{"formula": "CeCo3B2", "sg": "P6/mmm, hexagonal", "xc": "r2SCAN meta-GGA", "density of electronic states at εF [per eV per atom]": 0.42}
{"formula": "TiCoBeGa", "sg": "F-43m, cubic", "xc": "r2SCAN meta-GGA", "mean atoms-in-molecules (AIM) basin volume for Ti [Å^3]": 9.8, "mean atoms-in-molecules (AIM) basin volume for Co [Å^3]": 15.3, "mean atoms-in-molecules (AIM) basin volume for Be [Å^3]": 5.0, "mean atoms-in-molecules (AIM) basin volume for Ga [Å^3]": 16.8}
{"formula": "C22H15ClN2", "sg": "P-1, triclinic", "xc": "r²SCAN+rVV10", "electron density-of-states effective mass [m_e]": 10, "effective conduction band density of states (300 K) [cm⁻³]": 8.2e+20, "energy separation between the two lowest conduction bands [eV]": 0.01, "hole eff. mass [m_e]": 3.2, "hole density-of-states effective mass [m_e]": 3.7, "VB effective density of states at 300 K [cm⁻³]": 1.8e+20}
{"formula": "Rh2Cu", "sg": "C2/m, monoclinic", "xc": "r2SCAN meta-GGA", "mean atoms-in-molecules (AIM) basin volume for Rh [Å^3]": 14.4, "mean atoms-in-molecules (AIM) basin volume for Cu [Å^3]": 10.8}
{"formula": "La2FeAl3", "sg": "P6_3/mmc, hexagonal", "xc": "r2SCAN meta-GGA", "net magnetic moment μ [Bohr magnetons per atom]": 0.00}
{"formula": "C12H9Br3N2Zn", "sg": "P-1, triclinic", "xc": "r²SCAN+rVV10", "H–C nearest-neighbor distance [angstrom]": 1.08, "N–C nearest-neighbor distance [angstrom]": 1.29, "smallest carbon–carbon separation d_min [angstrom]": 1.38, "C–Br nearest-neighbor distance [angstrom]": 1.90, "N–Zn nearest-neighbor distance [angstrom]": 2.04, "Zn–Br nearest-neighbor distance [angstrom]": 2.33}
{"formula": "Cu2TiS3", "sg": "C2/m", "xc": "r2SCAN meta-GGA", "electron effective mass along the b axis [m_e]": 0.80, "electron effective mass at 13° from [101] [m_e]": 1.2, "effective electron mass at 29° to the c direction [m_e]": 8.3}
{"formula": "CaGaSbO5", "sg": "C2/c, monoclinic", "xc": "r2SCAN meta-GGA", "remark": "elastically unstable", "C44 [GPa]": 24.5, "C55 [GPa]": 88.3, "C66 [GPa]": 14.3, "C15 [GPa]": 52.6, "C25 [GPa]": 11.2, "C35 [GPa]": -7.9}
{"formula": "YPt7Sn2P2", "sg": "I4/mmm, tetragonal", "xc": "r2SCAN meta-GGA", "reflectivity (450 nm) [%]": 59, "reflectivity (550 nm) [%]": 59, "reflectivity (633 nm) [%]": 54, "reflectivity (650 nm) [%]": 52}
{"formula": "W4Mo", "sg": "I4/m, tetragonal", "xc": "r2SCAN meta-GGA", "mean atoms-in-molecules (AIM) basin volume for W [Å^3]": 16.1, "mean atoms-in-molecules (AIM) basin volume for Mo [Å^3]": 14.8}
{"formula": "Rb2IF5", "sg": "P-1", "xc": "r2SCAN meta-GGA", "formation energy from the elements [eV atom⁻¹]": -2.22}
{"formula": "BaCa3Rh", "sg": "P1, triclinic", "xc": "r2SCAN meta-GGA", "mean atoms-in-molecules (AIM) basin volume for Ba [Å^3]": 40.1, "mean atoms-in-molecules (AIM) basin volume for Ca [Å^3]": 28.4, "mean atoms-in-molecules (AIM) basin volume for Rh [Å^3]": 63.5}